DFT results

hexagonal MgCo6Si6 (magnesium cobalt silicide) [P6/mmm] was studied in r²SCAN, where its net spin moment equals 0.00 μ_B/atom.